DFT results

Within r²SCAN+rVV10, Ac<sub>2</sub>GeI<sub>2</sub> [R-3m] is found to have a volume per atom of 41.2 Å³/atom.
PbPd [P6<sub>3</sub>/mmc] was studied in PBEsol, where its ΔE<sub>f</sub> equals -0.24 eV/atom.
GeO2 [I41/amd] was studied in r2SCAN, where its net magnetic moment μ equals 0.00 Bohr magnetons per atom.
wurtzite beryllium sulphide [P6<sub>3</sub>mc] was studied in HSE06, where its ΔE<sub>f</sub> equals -1.19 eV/atom. Experiment gives BeS (zincblende, F-43m) a formation enthalpy of -56 kcal/mol (298.15 K, solution calorimetry).
Within r²SCAN+rVV10, LiVMo3O12 [P1] is found to have a net magnetic moment μ of 0.00 Bohr magnetons per atom.
Within HSE06, Nb<sub>2</sub>AgLiO<sub>6</sub> [Cc] is found to have a calculated minimum vertical gap between the valence and conduction bands of 3.28 eV.
Within r²SCAN+rVV10, for the best-conducting or the mean polarisation, PtSrP [P6<sub>3</sub>/mmc] is found to have a lowest plasmon energy ħω_p (highest-conductivity or averaged polarization) of 3.45 eV.
Within a calculation of masses (PBEsol's bands fitted to HSE06's, with spin-orbit coupling), SiAsH [P3m1] is found to have an n-type Fermi surface complexity factor N<sub>v</sub>*K* from HSE06 of 6.9, a HSE06 electron DOS mass of 1.05 m₀, a smallest principal electron effective mass (HSE06) of 0.22 m₀, a largest principal electron effective mass (HSE06) of 0.81 m₀, a HSE06 minimum direct CB1–CB2 splitting near the CBM of 1.25 eV and an assured HSE06 conduction-band complexity factor of 6.9.
calcite-type gallium borate [R-3c] was studied in r2SCAN, where its conduction-band effective mass equals 0.59 m₀.
Sn<sub>5</sub>MoSe<sub>2</sub> [P-3m1] was studied in r²SCAN+rVV10, where its net magnetic moment μ equals 0.00 Bohr magnetons per atom.
BaZnSn [P63/mmc] was studied in r2SCAN, where its net magnetic moment μ equals 0.00 Bohr magnetons per atom.
KSb<sub>3</sub>O<sub>5</sub> [P2<sub>1</sub>/c] was studied in r2SCAN, where its electronic dielectric constant equals 3.89, its lowest optical phonon frequency at Γ equals 35 cm⁻¹, its top of the phonon spectrum at Γ with the LO–TO correction applied equals 731 cm⁻¹ and its mean polar phonon frequency equals 114 cm⁻¹.
RhBO<sub>3</sub> [R-3c] (temperature: 300, grain: 20) was studied in Boltzmann equation in PET-MAD, on a structure that the potential relaxed and DFT didn't, where its average lattice thermal conductivity at room temperature from the Boltzmann transport equation with a machine-learned potential equals 53.62 W/m-K, its κ<sub>ph</sub> at room temperature along the most thermally conductive direction, from the BTE using a machine learning potential (MLP) equals 55.76 W/m-K, its lattice contribution to the thermal conductivity at room temperature, minimized over direction (Boltzmann equation, ML interatomic potential) equals 49.34 W/m-K, its lattice thermal conductivity anisotropy ratio κ<sub>max</sub>/κ<sub>min</sub> at room temperature (BTE, machine-learned potential) equals 1.13, its Tr(κ<sub>L</sub>)/3 of the isotope-pure crystal at room temperature from the phonon Boltzmann equation with an ML interatomic potential equals 53.82 W/m-K and its mean ratio of phonon linewidth to phonon frequency at room temperature from the Boltzmann equation with MLIP force constants equals 0.6 %.
Within r2SCAN, Hg<sub>2</sub>NiLa [Cmcm] is found to have a ΔE<sub>f</sub> of -0.42 eV/atom.
Within rev-vdW-DF2, O3-ScNaO<sub>2</sub> is found to have a density of 3.54 g cm⁻³.
Within r2SCAN, GaNiY [Pnma] is found to have a density of 6.75 g cm⁻³, an E<sub>compound</sub> − E<sub>competing</sub> phases of -27 meV per atom, a cohesive energy (E<sub>coh</sub>) of 4.53 eV/atom and an electronic density of states at the Fermi level N(E<sub>F</sub>) of 0.60 per eV per atom.
Within r2SCAN, ZnICl [Cmc21] is found to have a density of 3.81 g cm⁻³, an E<sub>compound</sub> − E<sub>competing</sub> phases of 0 meV per atom and a cohesive energy (E<sub>coh</sub>) of 2.39 eV/atom.
Within r2SCAN, SnNa<sub>6</sub>Sb [P3m1] is found to have a ΔE<sub>f</sub> of -0.37 eV/atom.
Within r²SCAN+rVV10, Bi<sub>5</sub>O<sub>4</sub>S<sub>2</sub>Cl<sub>3</sub> [I4mm] is found to have a conduction-band effective mass of 0.27 m₀.
BaZnGe [P63/mmc] was studied in PBEsol, quasi-harmonic to first order, where its PBEsol coefficient of linear thermal expansion (CLTE) at room temperature, averaged over the three axes equals 15.1 ppm/°C, its average α<sub>L</sub> (PBEsol, 300–1000 K) equals 15.4 ppm/°C, its mode-averaged Grüneisen parameter at room temperature calculated with the PBEsol functional equals 1.33 and its (∂P/∂T)_V at room temperature from PBEsol equals 2.02 MPa/K.
Ti3Fe4Zn [Im-3m] was studied in r2SCAN, where its current spin polarization equals 72 %, its minimum directional plasma frequency equals 4.29 eV, its ω<sub>p</sub> (maximum over directions) equals 4.29 eV, its resistivity–mean free path product equals 12.6 10⁻¹⁶ Ω m², its ρλ figure of merit along the optimum axis equals 12.6 10⁻¹⁶ Ω m² and its ρλ figure of merit along the least favorable axis equals 12.6 10⁻¹⁶ Ω m².
NbGeSb [P4/nmm] was studied in r2SCAN, where its root-mean-square band velocity at E<sub>F</sub> equals 3.88 10⁵ m/s and its largest plasma frequency divided by the smallest equals 1.11.
Within r2SCAN, half-Heusler LiMgSb [F-43m] is found to have an electron density-of-states effective mass of 0.67 m₀, a m*<sub>e</sub> along the lightest axis of 0.31 m₀, an electron effective mass in the heaviest direction of 0.31 m₀, a CB to CB+1 separation ΔE at the CBM k-point of 0.98 eV, a valence-band DOS effective mass of 1.84 m₀ and a minimum eigenvalue of the hole effective-mass tensor of 0.48 m₀.
Within r2SCAN, copper(I) vanadate (Cu<sub>3</sub>VO<sub>4</sub>) [I-42m] is found to have a volume per atom of 11.5 Å³/atom.